Crystal & Symmetry & Case & Method & Remark & Electron effective mass [m0] \\
\hline
CsF₆GeLi & P312, #149 & - & DFT (r2SCAN) & - & 0.64 \\
MgHgCdS3 & P3m1 & - & DFT (LDA) & - & 0.10 \\
sodium niobium tungsten oxide (NaNbWO₆) & P-42₁m, #113 & - & GLLB-SC & doubtful & 2.36 \\
zirconium titanium sulfide (Zr₂TiS₆) & P-31c, #163 & - & rev-vdW-DF2 & - & 0.60 \\
CsIF2 & P63/mmc & - & BLYP & - & 0.99 \\
Mo₃S₆Se₂W & Imm2, #44 & at 2 GPa & optB88-vdW & - & 0.66 \\
Ca2Al2O5 & Ima2 & - & hybrid DFT (HSE06) & - & 0.46 \\
C₃H₂₀N₄Se₁₀ & Fmm2, #42 & - & r²SCAN+rVV10 & - & 0.99 \\
chalcopyrite silver gallium disulfide & - & +2.4% isotropic strain within the (100) plane & hybrid DFT (HSE06) & - & 0.19 \\
SrCaS2O8 & R-3 & -0.8% uniaxial strain along [0001] & WC & - & 0.49 \\
Mo4SSe3Te4 & Cm & +1.2% shear strain between [010] and [100] & r²SCAN+rVV10 & - & 0.63 \\
germanium(II) bromide (GeBr₂) & P6₃mc, #186 & - & EV93 & - & 0.43 \\
Ga₂InSe₂Te & - & ultrathin sheet, +3% in-plane uniaxial strain perpendicular to the shortest lattice vector, other dimensions fixed & DFT (r2SCAN) & - & 0.17 \\
AsITe & C2, #5 & - & vdW-DF-cx & - & 0.35 \\
O₆Si₂Ti & C2, #5 & +1.2% [010] uniaxial strain & DFT (LDA) & doubtful & 6.18 \\
SrW2Se6 & C2/m & - & DFT (r2SCAN) & doubtful & 0.42 \\